First-principles data

We ran WC on O substituting for N (next to 2 Hf and 4 Zr) in Hf4ZrN5 [I4/mmm] (20% O) and found that its N(E) within ~0.4 eV of EF is 0.328 states/eV per atom.
When TaWN2 [P-6m2] is calculated with LAK, the N(E) within ~0.4 eV of EF is 0.396 states/eV per atom.